DFT results

ordered HfS1.5Se0.5 in Pm, 2D form, 1-layer slab
functional: r²SCAN+D3(BJ)
cleavage energy: 0.33 J/m2

TaSnPt2Se8 in Pm, sheet, 2 layers
functional: rVV10
cleavage energy: 0.46 J/m2

Au2 F8 Sn1 in P-1, 2D form, 1-layer slab
functional: SevenNet-l3i5+D3(BJ) (machine-learned potential)
cleavage energy: 0.26 J/m2

CdI2-type CoBr2, 2D form, 2 monolayers
functional: rVV10
cleavage energy: 0.31 J/m2

Se2 Ti1 in R-3m, 2D form, 3 monolayers
functional: r²SCAN+D3(BJ)
cleavage energy: 0.40 J/m2

F2 O2 U1 in R-3m, 2D form, 1-layer slab
functional: r²SCAN+D3(BJ)
cleavage energy: 0.19 J/m2

Ga1 Sn1 Te1 in R-3m, 2D form, 1-layer slab
functional: DFT-LDA
cleavage energy: 0.20 J/m2

Hf2 S2 Se4 Ti1 in C2/m, 2D form, 2 monolayers
functional: r²SCAN+D3(BJ)
cleavage energy: 0.38 J/m2